Computed values

[r²SCAN+U] monoclinic Yb2Co3O8 (C2): m_e* at 5° from a = 50 mₑ
[r2SCAN] orthorhombic Ca2Cu2Ge3 (Cmcm): partial DOS of Ca 3d states at E_F per eV and Ca atom = 0.29, partial DOS of Cu 3d states at E_F per eV and Cu atom = 0.14, partial DOS of Ge 4s states at E_F per eV and Ge atom = 0.020, partial DOS of Ge 4p states at E_F per eV and Ge atom = 0.37